Task: estimate the r2SCAN result for tetragonal MgY2Cd (space group P4mm).
Answer: basal-plane resistivity due to electron-phonon scattering at 300 K 34.79 μΩ cm, phonon contribution to the c-axis resistivity at 300 K 62.43 μΩ cm, electron-phonon mass enhancement parameter λ 0.592 and average distance an electron travels between collisions at 300 K 3.978 nm

Task: estimate the r2SCAN result for hexagonal RuCu3 (space group P-6m2).
Answer: basal-plane resistivity due to electron-phonon scattering at 300 K 15.71 μΩ cm, phonon contribution to the c-axis resistivity at 300 K 21.93 μΩ cm, electron-phonon mass enhancement parameter λ 0.827 and average distance an electron travels between collisions at 300 K 5.714 nm